DFT results

With LDA, we obtain for Ni2AuIn3 [Cccm] (at 5 GPa) a density of states N(E) averaged over approximately EF ± 0.4 eV of 0.428 states/eV per atom.
With r²SCAN, we obtain for intermetallic Zr10AlPb6Sn [P-31m, No. 162] (+1.5% uniaxial strain along [11-20]) a density of states N(E) averaged over approximately EF ± 0.4 eV of 0.574 states/eV per atom, an E(ε) − E(0) of 2.544 meV atom⁻¹ and a tension-positive uniaxial stress of 2.381 GPa.
Calculations on YInSnMoS8 [I-4m2, No. 119] (on the lattice of YInGeMoS8) with PBEsol (remark: doubtful) yield a density of states N(E) averaged over approximately EF ± 0.4 eV of 0.178 states/eV per atom.
Calculations on the molybdenum gallium selenide Mo4GaSe8 [F-43m, No. 216] with r²SCAN yield a density of states N(E) averaged over approximately EF ± 0.4 eV of 0.353 states/eV per atom, a near-EF spin polarization of -46.21 % and a largest local spin magnetic moment μ_spin of 0.238 μ_B.
Calculations on intermetallic Au2CuSn3 [R-3c, No. 167] with PBEsol (remark: doubtful: the average over energy may be far from the value at the Fermi level itself, and can even change the other way) yield a density of states N(E) averaged over approximately EF ± 0.4 eV of 0.351 states/eV per atom.
With rev-vdW-DF2, we obtain for In3B3N5P [P-6m2, No. 187] a density of states N(E) averaged over approximately EF ± 0.4 eV of 0.260 states/eV per atom.
With LDA, we obtain for WSnS3Se [Pm, No. 6] a density of states N(E) averaged over approximately EF ± 0.4 eV of 0.352 states/eV per atom.
With vdW-DF2, we obtain for Fe5Pt2Ni4Ag [Pmm2] (+2.25% shear strain between [010] and [001]) a density of states N(E) averaged over approximately EF ± 0.4 eV of 0.776 states/eV per atom, a near-EF spin polarization of -54.19 % and a largest local spin magnetic moment μ_spin of 2.853 μ_B.
Calculations on the lanthanum manganese iridium germanide La2Mn3Ir3Ge4 [P2/m, No. 10] (-1.5% biaxial strain in the (001) plane) with PBEsol yield a density of states N(E) averaged over approximately EF ± 0.4 eV of 0.630 states/eV per atom, a near-EF spin polarization of -46.94 %, a largest local spin magnetic moment μ_spin of 2.403 μ_B and an average in-plane stress (σxx + σyy)/2 (tensile > 0) of -4.453 GPa.
Calculations on AuInI4 [P-3m1] with r²SCAN yield a density of states N(E) averaged over approximately EF ± 0.4 eV of 0.797 states/eV per atom.
With r2SCAN+rVV10, we obtain for Sn3Si4Ge7 [R3m, No. 160] (R3m order with 29% unlike pairs) a density of states N(E) averaged over approximately EF ± 0.4 eV of 0.059 states/eV per atom.
Calculations on WHfS4 [P-3m1] (on the lattice of WMoS4) with PBE+D3(BJ) yield a density of states N(E) averaged over approximately EF ± 0.4 eV of 0.195 states/eV per atom.